r²SCAN+D3(BJ)-ATM gives chalcopyrite AlCuSe2 a formation enthalpy of -0.7 eV atom⁻¹.
AM05 predicts that MoW2N3 (molybdenum tungsten nitride) in #8 (remark: doubtful: it includes the strain energy of another functional's geometry) has a formation enthalpy of -0.5 eV atom⁻¹.